First-principles data

Crystal, System, Theory, Mean Bader charge on W atoms [e], Mean Bader charge on Hf atoms [e], Mean Bader charge on O atoms [e]
HfO2 in the non-polar Pbcn phase with W substituting on 12.5% of cation sites and cation vacancies on 6.25% of cation sites compensating the charge, "stress-free, one quasi-random Hf26W4O64 cell", r2SCAN+rVV10, 3.12, 2.73, -1.30